{"formula": "InSb₃Se₆", "sg": "P2₁/m", "xc": "r2SCAN+rVV10", "m_e* [m_0]": 0.25}
{"formula": "In₃SbSe₆", "sg": "P1̄", "xc": "HSE06 with spin-orbit coupling where it matters, over all directions", "m_e* [m_0]": 0.55}
{"formula": "InGeSe", "sg": "R3̄m", "xc": "HSE06 with spin-orbit coupling where it matters, over all directions", "m_e* [m_0]": 0.10}
{"formula": "PbAs2O6", "sg": "P-31m", "xc": "r2SCAN, without spin-orbit coupling, over all directions", "m_e* [m_0]": 0.39}